Calculated properties

compound & space group & method & remark & energy of the lowest plasmon for the best-conducting or the mean polarisation [eV] \\
\hline
rhombohedral Sc12Ni6Bi & No. 148 & r2SCAN, for the best-conducting or the mean polarisation & above a zero of ε1 at 0.41 eV that is too damped to count & 13.27 \\